Simulation summary

## CsScSTe (space group R3m)
DFT (PBEsol) results
remark: doubtful
mean electronic relative permittivity: 8.024
long-wavelength refractive index (mean over directions): 2.833

## tetranickel nitride (space group Pm3̄m), +1.2% biaxial strain in the (001) plane
CHGNet 0.3.0 (machine-learned potential) results
energy relative to the unstrained cell: 2.123 meV/atom
mean in-plane stress, positive in tension: 2.763 GPa